Simulation summary

RPBE on r²SCAN geometries predicts that a Ca-on-Ta substitution in ditantalum nitride in P-31m, #162 (chemical potentials bounded by the elemental phases or spontaneous vacancy formation, competing compounds not considered) (remark: not checked against measurements) has a solution energy of Ca under Ta-rich conditions, relative to bulk Ca of 1.55 eV and a solution energy of Ca under N-rich conditions, relative to bulk Ca of 0.38 eV.

HSE06-D3(BJ) gives the band of the C-H stretch of CH3 bonded to N (the highest in wavenumber of 3 such; 2 modes per cell) at the reacting site after the step SiMe3(NMe2) → SiMe3* + NMe2* on bare MgO(100) surface with no adsorbates (1.4 nm² per periodic cell) (remark: not checked against measurements; the product may have lower forms) an infrared intensity per cell for polarization perpendicular to the surface of 5.5 km/mol.

r²SCAN+rVV10 predicts that the ligand transfer F* + AlCl(CH3)2 → Cl* + AlF(CH3)2, which hands Cl to a top Zr atom (originally bonded to 6 F) on ZrF4(-111) in the β phase (1.80 nm² slab cell) (remark: this method missed its lab check on barriers; a barrierless path may exist; a higher saddle may lie on the way; a lower path may exist) has a reaction barrier with respect to the adsorbed reactant of 0.70 eV, an apparent activation barrier relative to the separated reactants of -0.63 eV, a reverse activation barrier relative to the adsorbed products of 0.85 eV and an overall barrier including desorption (largest rise from any state to a later one) of 1.54 eV.

rev-vdW-DF2 gives HfCpCl3 adsorbed on Hf/N-terminated HfN(100) (remark: this method missed its lab check) a ΔE_ads (negative for stable adsorption) of -3.48 eV and a reaction energy to form it from solid hafnium and gaseous CH4, HCl and H2 of -3.05 eV.